Calculated properties

Calculations on the (11-20) surface plane of hexagonal AsN₂SZr₄ (space group P-6m2) (5.1 Å thick film) with r2SCAN yield a mean distance to the nearest neighbour of 2.313 Å, a distance between the film's outermost nuclei of 4.203 Å and a shortest distance between two atoms of 2.150 Å.
With r2SCAN, we obtain for the (110) surface plane of cubic LuPo (space group Fm-3m) (6.5 Å thick film) a mean distance to the nearest neighbour of 3.043 Å, a distance between the film's outermost nuclei of 4.601 Å and a shortest distance between two atoms of 2.971 Å.
Calculations on the (110) surface plane of orthorhombic BaGa₂Ge₂ (space group Cmcm) (12.2 Å thick film) with r2SCAN yield a mean distance to the nearest neighbour of 2.667 Å, a distance between the film's outermost nuclei of 11.13 Å and a shortest distance between two atoms of 2.467 Å.
Calculations on the (010) surface plane of orthorhombic Ge₄MoW (space group Cmmm) (12.3 Å thick film) with r2SCAN yield a mean distance to the nearest neighbour of 2.656 Å, a distance between the film's outermost nuclei of 10.87 Å and a shortest distance between two atoms of 2.628 Å.
Calculations on the (100) surface of AgAl (space group P4/mmm) (12.8 Å film) with r2SCAN yield a mean distance to the nearest neighbour of 2.773 Å, a distance between the film's outermost nuclei of 11.27 Å and a shortest distance between two atoms of 2.710 Å.
With r2SCAN, we obtain for the (11-20) surface of Co2Pt2Ni3 (space group R3m) (6.5 Å film) a mean distance to the nearest neighbour of 2.402 Å, a distance between the film's outermost nuclei of 5.358 Å and a shortest distance between two atoms of 2.279 Å.
With PBEsol, we obtain for the (100) surface plane of tetragonal CoNi₂Pt (space group I4/mmm) (5.4 Å thick film) a mean distance to the nearest neighbour of 2.497 Å, a distance between the film's outermost nuclei of 3.603 Å and a shortest distance between two atoms of 2.482 Å.
With HSE06, we obtain for the (110) surface plane of monoclinic Pb₄Se₅Sn (space group C2/m) (8.1 Å thick film) a mean distance to the nearest neighbour of 2.790 Å, a distance between the film's outermost nuclei of 7.186 Å and a shortest distance between two atoms of 2.666 Å.